## BaSr₃Cu₄O₆ in P1, #1
r²SCANh results
remark: doubtful: it includes the strain energy of another functional's geometry
energy of mixing ΔE_mix (reference states: Ba₂Cu₂O₃ and Sr₂Cu₂O₃, both in space group C2/m): 5.220 meV/atom

## BaSrCu₂O₃ in P1̄, #2
optB88-vdW results
remark: doubtful: it includes the strain energy of another functional's geometry
energy of mixing ΔE_mix (reference states: Ba₂Cu₂O₃ and Sr₂Cu₂O₃, both in space group C2/m): 11.86 meV/atom